DFT results

Within DFT (LDA), BaCu2In (space group P6_3/mmc) (remark: doubtful: it includes the strain energy of another functional's geometry) is found to have an energy of formation of -0.14 eV per atom.